Computed values

At the r2SCAN with HSE06 band edges level, the point defect H$_\text{O}$ in alpha-quartz SiO$_2$ (P3$_2$21) (under the most favourable growth conditions for the dopant, Δμ_H = -0.71 eV and Δμ_O = -4.53 eV relative to the elemental phases) (remark: not checked against measurements) shows a defect formation energy at the valence band maximum (q = +1) of -1.71 eV, a defect formation energy at the valence band maximum (q = 0) of 3.21 eV, a defect formation energy at the valence band maximum (q = -1) of 8.57 eV and a midgap formation energy of 2.19 eV.